Calculated properties

crystal, symmetry, system, functional, remark, result, experimental value
Fe2Rh5Ir, I4/mmm, -, DFT (r2SCAN), -, field gradient Vzz (Ir) -2.34 ×10²¹ V/m²; field gradient's asymmetry (Ir) 0.64; quadrupole coupling size (Ir) 46.2 MHz; highest NQR line (Ir) 24.6 MHz, -
FeRuTe4, P2/m, electrons in the conduction band, HSE06 with spin–orbit coupling, -, Seebeck coefficient at 300 K (doping 1e+18 per cm³) -543 μV/K; Seebeck coefficient at 300 K (doping 1e+19 per cm³) -350 μV/K; Seebeck coefficient at 300 K (doping 1e+20 per cm³) -189 μV/K; Seebeck coefficient at 300 K (doping 1e+21 per cm³) -89 μV/K, -
Sc3FeCo8, R3m, -, r²SCAN with spin–orbit coupling, -, magnetic anisotropy constant -0.18 MJ/m³; magnetic anisotropy energy -0.020 meV per magnetic atom, -
AlV3O9, C2/c, "point defect H_i, optimal growth conditions for forming the defect", r²SCAN with HSE06 band edges, -, formation energy with Fermi level at valence band top (charge -1) 4.09 eV, -
YNi4Pt, Cmmm, -, r²SCAN with spin–orbit coupling, -, magnetic anisotropy constant 0.27 MJ/m³; magnetic anisotropy energy 0.035 meV per magnetic atom, -
bilayer with bismuth oxyiodide on top of germanium diiodide, -, -, r²SCAN+rVV10, -, interface dipole 0.007 eV, -
FeCr2O4, Cmcm, -, DFT (r2SCAN), -, Neel temperature 157 K; mean field temperature 257 K; Curie Weiss temperature -17 K; magnon bandwidth 59 meV; fastest magnon speed 8.8 km/s; slowest magnon speed 2.3 km/s, "FeCr2O4 (spinel, Fd-3m): Curie-Weiss temperature -400 K"
Tl4Y3NpSe8, R-3m, -, r²SCAN+rVV10, -, computed band gap with spin-orbit coupling 1.03 eV, -
copper silver sulfide, Pnma, -, r²SCAN with spin–orbit coupling, "The undoped crystal's own electrons and holes change the coefficient by 10 μV/K or more up to 10¹⁸ per cm³ at 600 K and up to 10¹⁹ at 900 K, and the second set's often at heavier doping and lower temperature too. Those values, of which some even have their sign reversed, hang on the gap, and on giving electrons and holes the same relaxation time. r2SCAN usually makes a gap too narrow", undoped Seebeck coefficient with scattering by density of states (900 K) -5 μV/K, -
κ-aluminum(III) oxide, -, -, DFT (r2SCAN), signs depend on the cell's orientation, Pockels coefficient (r13) -0.09 pm/V; Pockels coefficient (r51) 0.05 pm/V; Pockels coefficient (r42) 0.02 pm/V, -
Ca3NS, C2/c, -, DFT (r2SCAN), -, net magnetic moment 0.00 μB per atom, -
Ag2ZnSnTeS3, Cm, -, r²SCAN+rVV10, -, rms displacement along one axis at 0 K (Ag) 0.056 Å; rms displacement along one axis at 0 K (Zn) 0.051 Å; rms displacement along one axis at 0 K (Sn) 0.041 Å; rms displacement along one axis at 0 K (Te) 0.042 Å; rms displacement along one axis at 0 K (S) 0.055 Å, -
Ba2SrWO6, C2/m, "point defect Ba_Sr, optimal growth conditions for forming the defect", r²SCAN with HSE06 band edges, further charges may be stable, formation energy with Fermi level in mid gap 0.53 eV, -
Sc2IrAgGa4, Amm2, Mössbauer hyperfine parameters of 193Ir, DFT (r2SCAN), -, quadrupole splitting (Ir) 1.85 mm/s; field gradient Vzz (Ir) 12.0 ×10²¹ V/m²; field gradient's asymmetry (Ir) 0.09, -
Ti2VPd9, P4/mmm, -, r²SCAN with spin–orbit coupling, -, "orbital moments (spins along c, V) -0.006 μB", -
dilithium oxide, Fm-3m, -, LAK, -, isotropic Poisson's ratio 0.164, -